* HfCo4Ge6 (space group I-42m), (001) surface, 12.8 Å film: PBEsol surface energy per unit area 1.43 J m⁻²
* Mo6TaTi2 (space group C2/m, No. 12), (010) slab, film 19.8 angstroms in thickness: optB88-vdW (remark: doubtful: it includes the strain energy of another functional's geometry) surface energy per unit area 2.82 J m⁻²
* AgPt4 (space group C2/m, No. 12), (110) slab, film 7.8 angstroms in thickness: PBEsol surface energy per unit area 2.07 J m⁻²
* UK2O4 (space group I4/mmm, No. 139), (001) slab, film 19.8 angstroms in thickness: LDA+U (remark: doubtful: it includes the strain energy of another functional's geometry) surface energy per unit area 0.26 J m⁻²
* Zn2Ca3Si4 (space group C2/m, No. 12), (001) slab, film 16.2 angstroms in thickness: LDA (remark: doubtful: it includes the strain energy of another functional's geometry) surface energy per unit area 1.27 J m⁻²
* Co3Si (space group Pmmn), (100) surface, 4.0 Å film: PBEsol+SOC (remark: doubtful: it includes the strain energy of another functional's geometry) surface energy per unit area 2.28 J m⁻²
* SrHOCl (space group P63mc), (11-20) surface, 6.2 Å film: r2SCAN surface energy per unit area 0.51 J m⁻²
* Cr2Mo (space group P63/mmc, No. 194), (10-10) slab, film 4.1 angstroms in thickness: TM (remark: doubtful: it includes the strain energy of another functional's geometry) surface energy per unit area 3.60 J m⁻²
* Cr4N (space group Fdd2, No. 43), (010) slab, film 9.2 angstroms in thickness: HSE06 (remark: doubtful: it includes the strain energy of another functional's geometry) surface energy per unit area 2.67 J m⁻²
* Al2IrRu3Ta2 (space group P4mm, No. 99), (110) slab, film 8.7 angstroms in thickness: PET-OMAD-S (machine-learned potential) surface energy per unit area 2.28 J m⁻²
* VNb3 (space group Fm-3m, No. 225), (110) slab, film 4.5 angstroms in thickness: PET-MAD-S 1.6 (machine-learned potential) surface energy per unit area 2.33 J m⁻²
* GaIn2As2Sb (space group I-4m2, No. 119), (100) slab, film 10.7 angstroms in thickness: optB86b-vdW (remark: doubtful: it includes the strain energy of another functional's geometry) surface energy per unit area 0.57 J m⁻²
* In3NSb2 (space group I-4m2, No. 119), (100) slab, film 8.4 angstroms in thickness: LDA (remark: doubtful: it includes the strain energy of another functional's geometry) surface energy per unit area 0.38 J m⁻²
* Al2InAs3 (space group Cc, No. 9), (010) slab, film 12.3 angstroms in thickness: HSE06 surface energy per unit area 0.68 J m⁻²
* TiNbMnRu (space group P4mm), (110) surface, 6.4 Å film: PBEsol surface energy per unit area 2.90 J m⁻²
* Rh4ZrSc5 (space group P4/mmm, No. 123), (110) slab, film 9.0 angstroms in thickness: PBEsol surface energy per unit area 1.65 J m⁻²